First-principles data

Sr + Os system (two neutral atoms in free space), lowest electronic state found, head-on collision, by centre-of-mass energy / scalar-relativistic CCSD(T) (remark: not checked against measurements) / r_min at 300 eV: 0.943 Å / r_min at 1000 eV: 0.703 Å
free-standing HfO2 slab (parent phase: polar orthorhombic Pca21, orientation: (101), cation layers: 8), polar axis c, with 4 H2O taken up on each face per 36 Å² cell / PBEsol on r2SCAN+rVV10 geometries (remark: the same calculation in r2SCAN+rVV10 missed its lab check; includes the effect of the field from its faces' net charge; it may have no barrier to the lower form; only metastable) / ΔE_ads per H2O vs. the bare slab (exothermic if negative): -1.340 eV
splitting of adsorbed CH3OH into adsorbed CH3O and one hydrogen adatom on the silicon-terminated (10-11) plane of hexagonal MoSi2 / harmonic transition-state theory on r2SCAN+rVV10//rev-vdW-DF2 (remark: the same calculation in rev-vdW-DF2 missed its lab check on barriers) / log10 of the forward rate constant in s⁻¹ at 200 °C: 10.6 / log10 of the forward rate constant in s⁻¹ at 300 °C: 11.0 / log10 of the forward rate constant in s⁻¹ at 400 °C: 11.2 / log10(k_rev/s⁻¹) at 300 °C, per site at unit coverages: -1.4 / log₁₀ of the surface reaction probability per collision from the gas phase at 300 °C: -0.1
bare beta-Si3N4 (0001), band of the antisymmetric C-H stretch of CH2 bonded to C and N (one mode per cell) at the reacting site after the step Hf(NEtMe)4 → Hf(NEtMe)3* + NEtMe*, 1.5 nm² cell / rev-vdW-DF2 (remark: not checked against measurements; the product may have lower forms) / IR intensity per cell with the field normal to the surface: 20 km/mol
the gas-phase dissociative ionization e⁻ + InF2(NH2) → InF2 + NH2⁺ + 2 e⁻ / r2SCAN-D4//ωB97X-D3(BJ) (remark: not checked against measurements) / thermochemical threshold E_th(0 K): 13.72 eV
dissociation of adsorbed Al(C2H5)(acac) into adsorbed Al(C2H5) and adsorbed acac on Al/Ir-terminated IrAl(110), acac: acetylacetonate / harmonic transition-state theory on optB88-vdW//rev-vdW-DF2 (remark: the same calculation in rev-vdW-DF2 missed its lab check on barriers; the saddle has no imaginary mode on a rigid slab; the surface itself rearranges; a much lower path may exist) / log10 of the forward rate constant in s⁻¹ at 200 °C: -0.2 / log10 of the forward rate constant in s⁻¹ at 300 °C: 2.2 / log10 of the forward rate constant in s⁻¹ at 400 °C: 3.9 / log10(k_rev/s⁻¹) at 300 °C, per site at unit coverages: 9.2
amorphous oxide with a metal composition of In:Ga:Zn = 4:1:1, Zn atom (bonded to 4 O; 2.70 Å from the defect) at interstitial H (charge -1; as H on metal; nearest metals Zn at 1.7 Å, Ga at 1.7 Å, Zn at 2.3 Å, Zn at 2.7 Å and Ga at 3.1 Å) / r²SCAN (remark: such values missed their lab check; a learned potential made the glass; usually not the lowest form at this charge; the sign means little, as η is near 1) / QCC C_Q for Zn-67: -15.7 MHz / asymmetry η_Q of the quadrupole coupling tensor: 0.96
otherwise bare amorphous Al2O3 slab carrying 14.4 adsorbed HF per nm², 1.11 nm² cell / r2SCAN+rVV10 (remark: a rebuilt layer, which a real surface needn't reach; one patch of a glass that a learned potential made; the slab may be too thin) / mean Bader charge per added hydrogen atom bonded to 1 O: 0.64 e / mean H-O bond length for added H bonded to 1 O: 0.978 Å
the reaction SiBr2(CH3)2* → SiBr(CH3)2* + Br* on Mo(110) / rev-vdW-DF2 (remark: this method missed its lab check; the barrier may be too low, as DFT didn't follow the whole path) / reaction barrier measured from the adsorbed reactant: 0.15 eV / apparent activation energy relative to the gas-phase reactant: -0.80 eV
amorphous In-Ga-O with In:Ga = 1:2, O atom (neighbours Ga at 1.86 Å (which has 5 O), Ga at 1.90 Å (5 O), In at 2.12 Å (4 O); 3.18 Å from the defect) at an O vacancy (charge +1; the missing O was bonded to 1 In and 3 Ga; nearest metals In at 2.0 Å, Ga at 2.1 Å, Ga at 2.2 Å, Ga at 2.4 Å and Ga at 3.1 Å) / HSE06 on r2SCAN geometries (remark: not checked against measurements; a learned potential made the glass; this form is never the stable one in HSE06) / isotropic ¹⁷O hyperfine constant a_iso: -88.0 MHz / ¹⁷O hyperfine principal value (smallest in magnitude): -75.0 MHz / principal value of A(¹⁷O) with the second-largest magnitude: -75.0 MHz / ¹⁷O hyperfine principal value (largest in magnitude): -113 MHz
gas-phase dissociative ionization e⁻ + SiHMeCl2 → SiHCl2⁺ + CH3 + 2 e⁻ / PBE0-D3(BJ)//ωB97X-D3(BJ) (remark: not checked against measurements) / thermochemical threshold E_th(0 K): 11.71 eV
HfSiO4 [I41/amd], interstitial H next to interstitial H, charge 0, C2 symmetry, local vibrational mode: the highest of 2, mainly a stretch of H-H / r²SCAN / kinetic energy distribution (KED) fraction for one of the two H atoms in the defect: 0.50 / E_kin(atom)/E_kin(mode) for the other of the two H atoms in the defect: 0.50 / angle between the c axis and the displacement of the other of the two H atoms in the defect: 18 °
CHNH2(ads) → CHNH(ads) + H(ads) on the Ni(111) surface / rev-vdW-DF2 (remark: not checked against measurements) / reaction energy for separately adsorbed reactants and products: -0.38 eV
hydroxylated In2O3 (bixbyite) (111), 3.4 bridging OH/nm^2, reaction O-H* + O-ZnEt* → (O)2Zn* + C2H6 (later ligand exchange; following O-H* + ZnEt2 → O-ZnEt* + C2H6; the grafted Zn is bonded to one O and one OH of the surface), 1.78 nm² cell / r2SCAN+rVV10 (remark: may be largely strain) / Zn–O distance for the bond formed in the reaction, in the product: 1.88 Å
an isolated pair of neutral H and N atoms, lowest electronic state found, classical scattering by the repulsive part of the potential, N striking H at rest, by laboratory energy / scalar-relativistic r2SCAN (remark: not checked against measurements) / nuclear stopping cross section at 1490 eV: 70.7 eV Å² / nuclear stopping cross section at 4469 eV: 79.6 eV Å² / nuclear stopping cross section at 14896 eV: 62.2 eV Å²
4H-SiC(0001), with one H on each top Si atom, after adsorbing 8.1 H per nm², reaction H(g) → H(surface), 0.98 nm² cell / rev-vdW-DF2//r2SCAN+rVV10 (remark: r2SCAN+rVV10 missed its lab check on metals; a rebuilt layer, which a real surface needn't reach; on the hexagonally stacked one of this polytype's two terraces) / mean ΔE_rxn from zero up to this coverage: -2.27 eV
Si4O5N2 on (001) silicon, Si dangling bond (backed by three Si, a model of the Pb1 centre) near the interface, 1.0 Å into the Si from interface 2, total charge -1, reaction: Si-H → bare Si + H in a nearby bond / r2SCAN + transition-state theory with a kT/h prefactor (remark: one path at one site in one model; a carrier stays in the bands, so the reacting atoms have another charge; the same calculation in HSE06 missed its lab check) / lg(k_f/s⁻¹), ZPE-corrected, at 125 °C: -16.8 / lg(k_f/s⁻¹), ZPE-corrected, at 400 °C: -4.4
amorphous InGaZnO4, O atom (bonded to 2 In and 2 Zn; 2.99 Å from the defect) at an O vacancy holding one H (charge -1; as H on metal; the missing O was bonded to 2 Ga and 1 Zn; nearest metals In at 2.0 Å, In at 2.1 Å, In at 2.4 Å, Ga at 2.8 Å and Ga at 3.5 Å) / LAK on r2SCAN geometries (remark: such values missed their lab check; a learned potential made the glass; it may ionize in a larger cell; metals trap two of the electrons, and in HSE06 such forms are almost never as stable as charge +1) / C_Q (e²qQ/h) of ¹⁷O: -3.35 MHz
one N atom replacing one O atom in amorphous In-Ga-Zn oxide (In:Ga:Zn atomic ratio 2:3:1), Fermi level at the conduction band minimum, against ½N2 and ½O2 / HISS (remark: a learned potential made the glass; not checked against measurements, and a related check on crystals missed) / SD of E_form over sites (charge state +1): 0.52 eV / SD of E_form over sites (charge state -1): 0.21 eV
reaction Al(CH3)(Cp)* → Al(Cp)* + CH3* on Al/Ni-terminated NiAl(110) / optB88-vdW//rev-vdW-DF2 (remark: this method puts whole depositions too far uphill) / reaction energy for separately adsorbed reactants and products: 0.05 eV
the gas-phase dissociative ionization e⁻ + [InH3]2 → InH3⁺ (as loosely held pieces) + InH3 + 2 e⁻ / CCSD(T)//ωB97X-D3(BJ) (remark: not checked against measurements) / thermochemical threshold E_th(0 K): 10.57 eV
alpha-quartz SiO2 [P3221], S on O's site, charge 0, atom: O with 2 Si at 1.61 to 1.63 Å, 3.1 Å from the defect / r2SCAN ΔSCF (remark: such values missed their lab check) / binding-energy shift of the O 1s photoemission peak from its position in the defect-free material: 0.05 eV / initial-state O 1s binding-energy shift with respect to the pristine crystal: 0.19 eV / final-state term of the O 1s CLS (referenced to the defect-free bulk): -0.14 eV
clean Ir(111), reaction MoOCl4 → MoOCl3* + Cl*, 1.02 nm² cell / optB88-vdW//r2SCAN+rVV10 (remark: r2SCAN+rVV10 missed its lab check on barriers; a lower, reacted state exists; other bonds change too; the adsorbed molecule has a nearly broken bond) / activation energy E_a referenced to the adsorbed state: 0.15 eV
Al [No. 225], in shear on (111) along [11-2], other stresses relaxed / r²SCAN (remark: not checked against measurements; approximate; only a few wavevectors were tested) / true stress at the onset of the first instability (soft phonon mode): 3.93 GPa / engineering shear strain at the onset of instability: 15.3 %